HSE06 gives an O vacancy with added F near the interface of orthorhombic Hf0.5Zr0.5O2(100) on amorphous SiO2 (0.7 Å into the orthorhombic Hf0.5Zr0.5O2 from interface 1) (remark: one site in one model) a net spin moment (charge state +1) of 0.00 μB, a length of the F atom's shortest bond, to Zr (charge state +1) of 2.066 Å and an intrinsic atomic orbital (IAO) charge of the F atom (charge state +1) of -0.49 e.
HSE06 predicts that an O vacancy with added NH near the interface of amorphous Al2O3 on amorphous InGaZnO4 (2.4 Å into the amorphous InGaZnO4 from interface 1) (remark: one site in one model) has a net spin moment (charge state 0) of 0.00 μB.
HSE06 predicts that V_N defect in the interface region of Al₂O₃ on GaN(0001) (6.1 Å into the GaN from interface 2, the N face, (000-1), of GaN against Al2O3, at a site bonded to 4 Ga) (remark: one site in one model) has a net spin moment (charge state +2) of 1 μB, a shortest distance across the vacancy, Ga-Ga (charge state +2) of 3.44 Å and a largest Hirshfeld spin of one atom, on Ga (charge state +2) of 0.17 μB.
HSE06 predicts that an N dangling bond (backed by two Si) with S in place of the N near the interface of SiO2 on Si3N4 (6.0 Å into the amorphous Si3N4 from interface 2) (remark: one site in one model) has a net spin moment (charge state +2) of 0.00 μB, a length of the S atom's shortest bond, to N (charge state +2) of 1.746 Å and an intrinsic atomic orbital (IAO) charge of the S atom (charge state +2) of 0.02 e.
HSE06 predicts that an O vacancy near the interface of SiO₂ on a Si₀.₇₅Ge₀.₂₅(110) layer strained to the Si lattice (2.6 Å into the amorphous SiO2 from interface 2, at a site bonded to 2 Si) (remark: one site in one model) has a net spin moment (charge state 0) of 0.00 μB and a shortest distance across the vacancy, Si-Si (charge state 0) of 2.31 Å.
HSE06 predicts that Na_B in free-standing monolayer h-BN (remark: may be a broken-symmetry spin state; such sites, shapes and spins missed their lab check) has a net spin moment (charge +1) of 1 μB.
HSE06 gives a pair of oxygen atoms replacing neighboring selenium atoms on opposite faces of a free-standing 2H-phase WSe₂ monolayer (remark: such sites, shapes and spins missed their lab check) a net spin moment (charge 0) of 0.0 μB.
HSE06 predicts that V_O defect in the interface region of a-Al₂O₃ on a-InGaZn₄O₇ (1.4 Å into the amorphous InGaZn4O7 from interface 2, at a site bonded to 2 In + 2 Zn) (remark: one site in one model) has a net spin moment (charge state +1) of 1 μB, a shortest distance across the vacancy, Zn-Zn (charge state +1) of 3.06 Å and a largest Hirshfeld spin of one atom, on Zn (charge state +1) of 0.26 μB.
HSE06 gives V_O + 2 H near the a-HfO₂/a-SiO₂ interface (0.3 Å into the amorphous HfO2 from interface 1) (remark: one site in one model) a net spin moment (charge state +2) of 0.00 μB.
HSE06 gives an O vacancy with added 2 H near the interface of amorphous HfO2 on amorphous In3GaZn2O8 (0.0 Å into the amorphous HfO2 from interface 2) (remark: one site in one model) a net spin moment (charge state +2) of 0.00 μB.
HSE06 gives O-deficient site (V_O) with added Cl close to the a-SiO₂/a-InGaZnO₄ interface (0.8 Å into the amorphous InGaZnO4 from interface 1) (remark: one site in one model) a net spin moment (charge state +3) of 0.00 μB, a length of the Cl atom's shortest bond, to Si (charge state +3) of 2.159 Å and an intrinsic atomic orbital (IAO) charge of the Cl atom (charge state +3) of -0.20 e.
HSE06 predicts that S-site W in free-standing 2H-MoS₂ single layer (remark: such sites, shapes and spins missed their lab check) has a net spin moment (charge +2) of 0.0 μB, a distance from the W atom to its nearest neighbour, S (charge +2) of 2.45 Å, a Bader charge of the W atom (charge +2) of 0.73 e, a net spin moment (charge +1) of 1 μB, a distance from the W atom to its nearest neighbour, Mo (charge +1) of 2.52 Å and a Bader charge of the W atom (charge +1) of 0.70 e.
HSE06 gives intact Si–Si bond close to the SiO₂/Si(001) interface (1.6 Å into the Si from interface 2, at a site bonded to 1 O + 3 Si) (remark: one site in one model) a net spin moment (charge state 0) of 0.00 μB and a shortest distance across the vacancy, Si-Si (charge state 0) of 2.31 Å.
HSE06 predicts that free-standing 1T-HfS₂ monolayer with Bi at the S site (remark: such sites, shapes and spins missed their lab check) has a net spin moment (charge 0) of 1 μB, a distance from the Bi atom to its nearest neighbour, Hf (charge 0) of 3.04 Å, a Bader charge of the Bi atom (charge 0) of -0.52 e, a net spin moment (charge -1) of 0.0 μB, a distance from the Bi atom to its nearest neighbour, Hf (charge -1) of 2.93 Å and a Bader charge of the Bi atom (charge -1) of -0.89 e.
HSE06-D3(BJ) on r²SCAN+rVV10 geometries gives one F atom on free-standing monolayer h-BN with a four-atom hole (one N and its three neighbours) whose 6 rim atoms are replaced by O (where it lands) a net spin moment of 1 μB and a theoretical gap between the filled and empty levels at Γ (in a periodic sheet of 68 atoms) of 1.02 eV.
HSE06 predicts that near-interfacial H_i defect in an a-HfO₂/a-InGaZnO₄ stack (3.7 Å into the amorphous HfO2 from interface 2, bonded to 1 O at charge +1, bonded to 2 Hf at charge -1) (remark: one site in one model; its depth differs with its charge) has a net spin moment (charge state -1) of 0.00 μB, a length of the H atom's shortest bond, to Hf (charge state -1) of 1.942 Å and an intrinsic atomic orbital (IAO) charge of the H atom (charge state -1) of -0.28 e.
HSE06 predicts that Pd_ad on free-standing ML 2H-MoTe₂ (remark: such sites, shapes and spins missed their lab check) has a net spin moment (charge 0) of 0.0 μB, a distance from the Pd atom to its nearest neighbour, Te (charge 0) of 2.56 Å, a height of the Pd atom above the sheet's outer atomic plane (charge 0) of 1.34 Å and a Bader charge of the Pd atom (charge 0) of -0.21 e.
r²SCAN+rVV10 predicts that a lone Br atom on a single substrate-free layer of pristine 2D h-BN (at the transition state for passing through) (remark: bonds of the sheet break open) has a net spin moment of 1 μB.
HSE06 predicts that an O vacancy with extra NH, near the a-HfO₂/a-InGaZn₄O₇ interface (0.2 Å into the amorphous HfO2 from interface 1) (remark: one site in one model; the passivant doesn't stay bonded at the defect) has a net spin moment (charge state +3) of 1 μB and a largest Hirshfeld spin of one atom, on N (charge state +3) of 0.57 μB.
HSE06 predicts that interstitial H near the interface of nitrided SiO2 on 4H-SiC(11-20) (3.8 Å into the amorphous SiO2 from interface 2, bonded to 1 N at charge +1, bonded to 1 Si at charge -1) (remark: one site in one model; its depth differs with its charge) has a net spin moment (charge state +1) of 0.00 μB, a length of the H atom's shortest bond, to N (charge state +1) of 1.028 Å and an intrinsic atomic orbital (IAO) charge of the H atom (charge state +1) of 0.34 e.
HSE06 gives a Si dangling bond (backed by three Si) near the interface of HfO2/nitrided SiO2 on Si(001) (0.5 Å into the Si from interface 4, the lower (001) face of Si against SiO2) (remark: one site in one model) a net spin moment (charge state -1) of 0.00 μB, a length of the Si atom's shortest bond, to Si (charge state -1) of 2.378 Å and an intrinsic atomic orbital (IAO) charge of the Si atom (charge state -1) of -0.31 e.
HSE06 gives an N vacancy near the interface of a Si₃N₄ layer on the polar faces of GaN (5.3 Å into the amorphous Si3N4 from interface 2, the N face, (000-1), of GaN against Si3N4, at a site bonded to 3 Si) (remark: one site in one model) a net spin moment (charge state -1) of 0.00 μB and a shortest distance across the vacancy, Si-Si (charge state -1) of 2.28 Å.
HSE06 predicts that freestanding 1T-ZrS₂ monolayer with one Al adatom (remark: a carrier spreads over the cell; such sites, shapes and spins missed their lab check) has a net spin moment (charge 0) of 1 μB, a distance from the Al atom to its nearest neighbour, S (charge 0) of 2.60 Å, a height of the Al atom above the sheet's outer atomic plane (charge 0) of 1.62 Å and a Bader charge of the Al atom (charge 0) of 1.03 e.
HSE06 gives V_O defect in the interface region of a-HfO₂ on a-InGa₃Zn₂O₈ (6.3 Å into the amorphous InGa3Zn2O8 from interface 1, at a site bonded to 2 Ga + 1 In) (remark: one site in one model) a net spin moment (charge state +1) of 1 μB, a shortest distance across the vacancy, Ga-Ga (charge state +1) of 3.02 Å and a largest Hirshfeld spin of one atom, on Ga (charge state +1) of 0.31 μB.